Computed values

[r2SCAN] F at the Σ9 (114)[1-10] symmetric tilt grain boundary in fcc Rh, substituting on the most compressed Rh site, one solute atom per 1.23 nm² (remark: this method missed its lab check): segregation energy from a substitutional site in bulk Rh (negative if bound) = -0.66 eV